Computed values

compound; space group; system; method; longest Se–neighbour distance in the first coordination sphere [angstrom]; ε⊥ (normal to the (001) plane) [%]
PtSSe; No. 12; biaxial ε∥ = -1.6%, (001) plane; PBE+D3(BJ); 2.517; 0.135